Compound; Symmetry; Case; Theory; Remark; E(ε) − E(0) [meV/atom]
TlBiMo2O6; Pmm2; +3% biaxial strain in the (100) plane; r2SCAN+rVV10; doubtful; 22.67
δ-tungsten mononitride; P-6m2; uniaxial strain ε = +2.4% along [1-100]; DFT (PBEsol); doubtful; 9.684